First-principles data

Within DFT-PBEsol, Ga4PAs3 (Pm) is found to have an a of 6.511 angstrom, a lattice parameter b of 3.951 angstrom, a c-axis lattice parameter of 6.841 angstrom and a conventional-cell β of 90.00 °.